Simulation summary

1. CoAl4B2O10 [P21/c]: r²SCAN+U site moments (Co) 2.56 μB